According to DFT-r2SCAN, a neutral vacant Sc site (Va<sub>Sc</sub>) (next to 1 Sc, 3 Y and 12 Zn) in Zn<sub>8</sub>Sc<sub>3</sub>Y (P3m1, trigonal) (36-atom cell) has a density of states within about 0.4 eV of the Fermi level of 0.659 states/eV per atom. According to DFT-PBEsol, a (110)-oriented film of DyS (about 8 Å thick) (remark: not the ground state) has a net magnetic moment of 2.23 μB/atom. According to DFT-r2SCAN, neutral H in an interstitial position (H<sub>i</sub>) in ZrV<sub>2</sub>MnO<sub>6</sub> (R3, rhombohedral) (40-atom cell) has a largest shift of a host atom of 0.175 Å. At the DFT-PBEsol level, a (110)-oriented InCuPtHf surface (F-43m, cubic) (9.1 Å film) (remark: doubtful) shows a density of states within about 0.2 eV of the Fermi level of 0.548 states/eV per atom. At the SOGGA level, Ge-site C (C<sub>Ge</sub>) in ordered Sn<sub>0.125</sub>Ge<sub>0.125</sub>Si<sub>0.75</sub> (Amm2, orthorhombic) (1 in 4) shows a substitution energy of 1.74 eV. At the SevenNet-0 (machine-learned potential) level, HfZr2Ir2Cu (C2/m) (remark: doubtful: it relaxed to a cell whose proportions differ from the given one's by over 8%) shows an elastic Debye temperature of 174.8 K. At the DFT-HSE06 level, a neutral vacant Ba site (Va<sub>Ba</sub>) in MoTiBa<sub>2</sub>O<sub>6</sub> (I4/mmm, tetragonal) (30-atom cell, from the pure elements) (remark: doubtful: it includes the strain energy of another functional's geometry) shows a formation energy of 4.23 eV. According to DFT-HSE06, MoSc<sub>3</sub>O<sub>6</sub> (R-3, rhombohedral) has a lattice constant a of 8.889 Å and a lattice constant c of 10.46 Å. At the BEEF-vdW level, a (010)-oriented Ir<sub>3</sub>B<sub>2</sub> surface (Fdd2, orthorhombic) (9.0 Å film) (remark: doubtful: it includes the strain energy of another functional's geometry) shows a surface energy of 2.60 J/m2. According to DFT-PBEsol, Ta substituting for Hf in CaHfIr (P4/nmm) (1 in 8) has a density of states within about 0.4 eV of the Fermi level of 0.877 states/eV per atom. According to SOGGA, a (100)-oriented Pb<sub>2</sub>Pt surface (I4/mcm, tetragonal) (7.0 Å film) has a work function of 3.47 eV. At the MACE-MPA-0 (machine-learned potential) level, a (100)-oriented Cu<sub>4</sub>Ni<sub>4</sub>Pt surface (I4/mmm, tetragonal) (7.6 Å film) shows a surface energy of 1.97 J/m2.